DFT results

1. 2×1 reconstruction of the clean Ge(001) surface, reaction SiF4(g) → SiF3* + F* (dissociative adsorption; the two halves go to the two atoms of one dimer) at whichever two nearby dimer atoms give the lowest path (bare Ge and bare Ge), A = 2.56 nm² per surface cell: r2SCAN+rVV10 length of the new Si-Ge bond in the product 2.34 Å, length of the new F-Ge bond in the product 1.76 Å
2. initially clean buckled-dimer Si(100)-p(2×2) with 13.5 F atoms added per nm², one impact of a neutral 25 eV H atom, projectile launched perpendicular to the surface, aimed to miss fluorine at height 1.0 Å by 0.72 Å and silicon at depth 0.2 Å by 1.81 Å, 0 K substrate, negative depths lie above the highest host atom: r2SCAN molecular dynamics (remark: one trajectory, not a mean) kinetic energy of the slab (at 44.7 fs) 1.47 eV, kinetic energy of the slab (at 86 fs) 1.45 eV
3. amorphous In-Zn oxide (In:Zn = 5:1), O atom (bonded to 3 In and 1 Zn; 3.01 Å from the defect) at an O vacancy (charge +2; the missing O was bonded to 2 In and 1 Zn; nearest metals Zn at 2.3 Å, In at 2.5 Å, In at 2.9 Å, Zn at 3.2 Å and In at 3.2 Å): r²SCAN (remark: not checked against measurements; a learned potential made the glass; without the cell's charged background, about 0.2 eV higher per unit of positive charge; with the core hole its sign may differ) initial-state O 1s binding-energy shift (relative to its element's mean in the defect-free film) 0.61 eV, initial-state O 1s binding-energy shift (relative to the same atom without the defect) 0.26 eV
4. wurtzite GaN, beryllium at an interstitial site adjacent to manganese incorporated on the gallium sublattice, q = +2, point group Cs: HSE06 at r2SCAN's lattice mean distance from Be to 3 N neighbours (for the defect's Be) 1.666 Å
5. the gas-phase reaction [ZnMe(SH)]2 → 2 ZnMe(SH): a collision-limit estimate on ωB97M-V//PBE0-D3(BJ) (remark: not checked against measurements) log10 of an upper bound on the high-pressure rate constant in s⁻¹ (200 °C) 10.8, log10 of an upper bound on the high-pressure rate constant in s⁻¹ (300 °C) 12.2
6. bare NiAl(110), ordered monolayer of the phosphonic acid C6H7O3P (R-PO(OH)2 → RPO3* + H2, R = phenyl), 3.46 molecules per nm², 2 per cell: optB88-vdW on rev-vdW-DF2 geometries (remark: this kind of calculation missed its lab check; such changes were mostly too negative; noisy by about 0.05 eV; the molecules pull a cation off the surface, and may etch it) change in work function on coating -1.82 eV
7. Ni3Si [Pm-3m, #221], one He atom captured by the Si monovacancy, He coordinated by 12 Ni: r²SCAN Bader charge of He -0.09 e, Bader volume of He 5.0 Å³
8. interstitial F at the coincidence interface of C54 TiSi2(001) with N-terminated wurtzite AlN(000-1), area per solute 0.79 nm², commensurate at 4:9 surface cells, twist angle of 0.1°, in-plane strains of 2.5% and 1.9% in AlN, lattice axes labelled a < b < c: GGA-PBEsol (remark: the same calculation in r2SCAN missed its lab check; an idealized interface, with no sites tried inside the AlN; the fracture surfaces are metastable; a lower, rearranged form on a fracture surface isn't counted; the conductor would break within itself first) Rice-Wang change in the work of separation per solute atom (negative if embrittling) (solute on the TiSi2 fracture surface) -2.07 eV
9. V on Pd's site in amorphous Pd80Si20, mean over sites: PBEsol on r2SCAN geometries (remark: not checked against measurements; a learned potential made the glass) substitution energy (against bulk V and bulk Pd) 0.46 eV
10. SiO2 on Si0.75Ge0.25(110) strained to Si, Si atom (bonded to 1 H at 1.51 Å, 1 O at 1.72 Å and 3 Si at 2.36 to 2.45 Å; bonded to the added H; 0.4 Å into the Si0.75Ge0.25 from the interface) at interstitial H (charge -1; 0.1 Å into the Si0.75Ge0.25 from the interface) in a stack: PBEsol ΔSCF on HSE06 geometries (remark: atoms' shifts narrowly missed their lab check; one small model of the interface; the frozen core made Si's shifts 12% too large in test molecules) core-level Si 2p binding-energy shift (relative to the same atom without the defect) -0.80 eV, initial-state part of the Si 2p shift (relative to the same atom without the defect) -0.82 eV, final-state (screening) part of the Si 2p shift (relative to the same atom without the defect) 0.02 eV
11. Hf [P63/mmc, #194], rhenium diffusing by the vacancy mechanism, substitutional on the Hf site, paired with V_Hf: r²SCAN (remark: this method missed its lab check on differences between solutes) activation energy of diffusion with equilibrium vacancies 3.33 eV, activation energy of diffusion at a fixed vacancy concentration 0.81 eV
12. adsorbed Ni adatom on a free-standing pentagonal PdS2 sheet one layer thick: rev-vdW-DF2 (remark: depends on the cell's size; not checked against measurements) binding energy of the free neutral atom to the sheet (positive if bound) 3.48 eV
13. SiH2Cl2 adsorbed on Si-terminated TaSi2(10-12) precovered with 15.7 F per nm², 1.53 nm² cell: optB88-vdW//rev-vdW-DF2 (remark: the same calculation in rev-vdW-DF2 missed its lab check on clean surfaces; the surface itself rearranges; the layer rearranges into a lower form than its reference; it may split as it lands; the search may have missed a lower arrangement of the layer; may include a further rebuilding of the surface) adsorption energy (negative if bound) -0.48 eV
14. amorphous Ga-Zn-O with Ga:Zn = 1:5, Zn atom (bonded to 4 O at 1.94 to 2.04 Å) (the lower in coupling of 2 such), defect-free, melt-quenched sample 6: LAK on r2SCAN geometries (remark: such values missed their lab check; a learned potential made the glass) quadrupole coupling C_Q of ⁶⁷Zn -14.2 MHz
15. amorphous InGaZnO_x (In/Ga/Zn molar ratio 2/1/2), Zn atom (bonded to 5 O; 3.54 Å from the defect) at an O vacancy holding two H (charge +2; as one H on metal and a hydroxyl; the missing O was bonded to 2 In and 1 Zn; nearest metals In at 1.8 Å, Zn at 2.5 Å, Zn at 2.7 Å, In at 2.8 Å and Zn at 3.2 Å): HSE06 on r2SCAN geometries (remark: such values missed their lab check; a learned potential made the glass; the structure isn't a minimum in HSE06; includes a lasting rearrangement of the glass; the sign means little, as η is near 1) quadrupole coupling C_Q of ⁶⁷Zn 17.1 MHz
16. the reaction Pt(CH3)2(CO)2* → Pt(CH2)(CH3)(CO)2* + H* on Si-terminated PtSi(011) (axes b < a < c) precovered with 3.8 N(CH3)2 per nm², 1.58 nm² cell: harmonic transition-state theory on r2SCAN+rVV10//rev-vdW-DF2 (remark: the same calculation in rev-vdW-DF2 missed its lab check on clean surfaces' barriers; may be too fast, as any rise to the separated fragments isn't counted) log10 of the forward rate constant in s⁻¹ (200 °C) 0.3, log10 of the forward rate constant in s⁻¹ (300 °C) 2.6, log10 of the forward rate constant in s⁻¹ (400 °C) 4.2, log10 of the reaction probability per collision from the gas (300 °C, if the layer doesn't block it) -6.9
17. bare bixbyite Y2O3(111), reaction YCl3(en)* + 3 H* (on O) → Y vacancy holding 3 H + YCl3(en)(g) (en = ethylenediamine) at a top Y atom (originally bonded to 5 O), 1.94 nm² cell: r2SCAN+rVV10 (remark: not checked against measurements; a state may be metastable) desorption energy of the etch product 6.25 eV
18. aqueous species Hf(C4H3O6)(H2O)5⁺, dodecahedral, singlet, ligand bound by 1 alcohol O and 2 carboxyl O, protonated at alcohol O; ligand, in any protonation state: L-tartrate: ωB97M-V/SMD//B3LYP-D4 with 12 explicit outer waters total intrinsic atomic orbital charge on the outer waters 0.47 e
19. Nb3Al [Pm-3n, #223], freestanding nanowire (growth direction [100], diameter 1.02 nm), 24 atoms/cell, cell formula Al6Nb18, 300 K, I ∥ wire axis: PBEsol on rescaled r2SCAN geometries (remark: not checked against measurements) ballistic conductance (Fermi level shifted by -0.2 eV) 3.29 G₀, ballistic conductance (Fermi level shifted by -0.1 eV) 3.49 G₀, ballistic conductance (Fermi level shifted by +0.1 eV) 4.14 G₀, ballistic conductance (Fermi level shifted by +0.2 eV) 3.27 G₀
20. wurtzite AlN [P63mc, #186], hydrogen at an interstitial site adjacent to beryllium incorporated on the aluminum sublattice, total spin moment of 1 μB in the -1 charge state and 0 μB in the -2 charge state: DD-r2SCAN (remark: one charge is never the lowest (negative U); the pair isn't bound at some charges) mass-weighted displacement ΔQ between the charge states (-1/-2) 1.51 amu^½ Å, largest displacement of an atom between the charge states (-1/-2) 0.33 Å
21. RhCl(PF3)2 on the (100) surface of rhodium: detailed balance with unit sticking on RPBE//rev-vdW-DF2 (remark: the same calculation in rev-vdW-DF2 missed its lab check on binding energies; a bond is so stretched that an adsorbate may be little more than its pieces; some starts fell apart, so it may be short-lived) log10 of the desorption rate constant in s⁻¹ (200 °C) -4.3, log10 of the desorption rate constant in s⁻¹ (300 °C) -0.6, log10 of the desorption rate constant in s⁻¹ (400 °C) 2.0
22. SiHI3* on Si-terminated HfSi(210) (cell axes b < c < a): detailed balance with unit sticking on optB88-vdW//rev-vdW-DF2 (remark: the same calculation in rev-vdW-DF2 missed its lab check on binding energies; an adsorbate has partly split; some starts fell apart, so it may be short-lived) log10 of the desorption rate constant in s⁻¹ (200 °C) -9.4, log10 of the desorption rate constant in s⁻¹ (300 °C) -4.9, log10 of the desorption rate constant in s⁻¹ (400 °C) -1.7
23. rhombohedral perovskite LaAlO3, titanium incorporated on the aluminum sublattice: r2SCAN with HSE06 band edges (remark: such peaks were too low in GaN; this method missed its lab check on levels) emission peak if radiative (hole capture at charge 0) 3.28 eV
24. an O vacancy with added S near the interface of amorphous HfO2 on amorphous SiO2, 0.3 Å into the amorphous HfO2 from interface 1: r²SCAN (remark: one site in one model; the glass itself may hold the carrier; the same calculation in HSE06 missed its lab check) transition level above valence band of amorphous HfO2 (0/-1) 4.32 eV
25. interstitial Cl atom beneath the NbSi2(10-12) surface with Si termination, Cl in its lowest-energy position at depths up to 2.15 Å, 1.0 atoms nm⁻²: BEEF-vdW on rescaled rev-vdW-DF2 geometries (remark: the same calculation in rev-vdW-DF2 missed its lab check on pure metals; a host atom moved far off its site; metastable, as a structure with a displaced host atom lies over 1 eV lower; reference state: a host atom moved far off its site) energy relative to Cl on the surface 6.84 eV
26. bare Co(0001), ordered monolayer of the thiol C12H26S (R-SH → RS* + ½ H2, R = dodecyl), 4.76 molecules per nm², 1 per cell: rev-vdW-DF2 (remark: this kind of calculation missed its lab check; such changes were mostly too negative) change in work function on coating -1.92 eV
27. gas-phase reaction Hf(N(CH3)2)3Cp + Si(NH2)4 → Hf(N(CH3)2)3(NH2) + Si(NH2)3(cyclo[CHCHCHCHCH]), second reactant: a molecular model of an amino group; surface modeled: silicon nitride: transition-state theory with Eckart tunneling on ωB97M-V//ωB97X-D3(BJ) (remark: not checked against measurements; another of the model's groups binds in the highest saddle, which may lie too low) log10 of the reaction probability per collision (100 °C, high-pressure limit) -19.6, log10 of the reaction probability per collision (200 °C, high-pressure limit) -17.2, log10 of the reaction probability per collision (300 °C, high-pressure limit) -15.6, log10 of the reaction probability per collision (400 °C, high-pressure limit) -14.5
28. Al(C2H5)(dmap) adsorbed on Al-terminated Ni2Al3(10-11), dmap: 1-dimethylamino-2-propoxide: RPBE//rev-vdW-DF2 (remark: the same calculation in rev-vdW-DF2 missed its lab check) formation energy (against Al(s), CH4(g), H2O(g), NH3(g) and H2(g)) 5.55 eV
29. wurtzite ZnS with Ca on 25% of the cation sites, stress-free, one quasi-random Zn36Ca12S48 cell: DFT-LDA (remark: the same calculation in HSE06 missed its lab check) theoretical band gap (counting any defect levels) 2.2 eV
30. antipolar o-HfO2 (Pbca) with 6.25% of cation sites occupied by Mg and 6.25% by Mo, zero pressure, one Hf28Mg2Mo2O64 SQS: DFT-LDA (remark: not checked against measurements) shortest edge of the pseudocubic cell 4.929 Å, middle edge of the pseudocubic cell 4.990 Å, longest edge of the pseudocubic cell 5.156 Å
31. MgZnO2 [Pmc21, #26], lanthanum incorporated on the magnesium sublattice, chemically ordered alloy, elemental reservoirs (Δμ_i = 0 for all species): rev-vdW-DF2 with HSE06 band edges (remark: not converged with the cell's size; not checked against measurements) formation energy with Fermi level in mid gap -1.29 eV, most stable charge with Fermi level in mid gap 1 e
32. uncovered (111) face of aluminum, band of the antisymmetric N-C stretch of CH3 bonded to N (mixed with the rock of CH3 bonded to N; the higher in wavenumber of 2 such; 4 modes per cell) at the reacting site after the step Hf(NMe2)4 → Hf(NMe2)3* + NMe2*, in-plane cell area of 1.1 nm²: rev-vdW-DF2 (remark: the product may have lower forms) mean length of the stretching bonds 1.457 Å